DFT results

| crystal | space group | functional | result |
|---|---|---|---|
| RhTa6Ti | Amm2, No. 38 | DFT (r2SCAN) | mean atoms-in-molecules (AIM) charge on Ti 1.10 e; mean atoms-in-molecules (AIM) charge on Ta 0.06 e; mean atoms-in-molecules (AIM) charge on Rh -1.44 e |
| CaSc5Au6 | Immm | DFT (r2SCAN) | wavelength of the reflectance dip 490 nm; reflectivity at the dip 27 % |
| BiK3O3 | I-43m, No. 217 | DFT (r2SCAN) | mean atoms-in-molecules (AIM) charge on K 0.82 e; mean atoms-in-molecules (AIM) charge on Bi 1.49 e; mean atoms-in-molecules (AIM) charge on O -1.32 e |
| TcKF6 | Fm-3m, No. 225 | hybrid DFT (HSE06) | calculated band-gap energy 2.06 eV |
| Ti5Ge2Si2 | Cmce, No. 64 | DFT (r2SCAN) | electric field gradient V_zz at Ge 8.77 ×10²¹ V/m²; Ge-site field-gradient asymmetry parameter 0.24; magnitude of C_Q(Ge) 41.6 MHz; highest pure quadrupole resonance frequency of germanium 6.90 MHz; electric field gradient V_zz at Si 1.88 ×10²¹ V/m²; Si-site field-gradient asymmetry parameter 0.04 |
| C20H16N2 | P2_1, No. 4 | hybrid DFT (HSE06) | calculated smallest direct band-gap energy E_g,dir 3.17 eV; calculated SOC-corrected band gap 3.14 eV |
| AlInAg2Pd2Hf2 | P-4m2, No. 115 | DFT (r2SCAN) | Hf 5d PDOS at E_F (states/eV/Hf atom) 0.79; Pd 4d PDOS at E_F (states/eV/Pd atom) 0.17; Ag 4d PDOS at E_F (states/eV/Ag atom) 0.078; In 5s PDOS at E_F (states/eV/In atom) 0.017; In 5p PDOS at E_F (states/eV/In atom) 0.20; Al 3p PDOS at E_F (states/eV/Al atom) 0.29 |
| Ru2PrGe2 | I4/mmm, No. 139 | DFT (r2SCAN) | reflectance at 450 nm 40 %; reflectance at 550 nm 45 %; reflectance at 633 nm 49 %; reflectance at 650 nm 49 % |
| Os2GdGeSi | I4mm, No. 107 | DFT (r2SCAN) | ρλ product along the least favorable axis 15.5 ×10⁻¹⁶ Ω m²; degree of spin polarization of the current 17 % |
| zinc nitride fluoride | I-42d, No. 122 | DFT (r2SCAN) | K_0 94 GPa |
| CaMg6Al | Amm2 | DFT (r2SCAN) | mean Bader atomic volume of calcium 15.8 Å^3; mean Bader atomic volume of magnesium 21.5 Å^3; mean Bader atomic volume of aluminum 45.9 Å^3 |
| TaLiSiO5 | C2/c, No. 15 | DFT (r2SCAN) | valence-band separation E_v1 − E_v2 0.15 eV |
| WZn2MgO6 | R3, No. 146 | DFT (r2SCAN) | occupation n_3d per Zn atom 9.9; band center ε_3d − E_VBM of occupied Zn states -4.57 eV; occupation n_5d per W atom 3.0; band center ε_5d − E_VBM of occupied W states -4.76 eV; occupation n_2p per O atom 5.1; band center ε_2p − E_VBM of occupied O states -2.81 eV |
| NpO5I | Pna2_1, No. 33 | hybrid DFT (HSE06) | calculated band-gap energy 3.95 eV |
| C16H22La2O14P4 | P-1, No. 2 | r2SCAN+rVV10 shifted to the HSE06 gap | long-wavelength refractive index 1.73; high-frequency relative permittivity 2.98; real refractive index (589 nm) 1.76; birefringence Δn at long wavelengths 0.203; birefringence at 589 nm 0.228; Abbe's number 33 |
| V2SiTe4 | P21/c | r2SCAN+rVV10 | mean atoms-in-molecules (AIM) charge on V 1.04 e; mean atoms-in-molecules (AIM) charge on Si 0.05 e; mean atoms-in-molecules (AIM) charge on Te -0.53 e |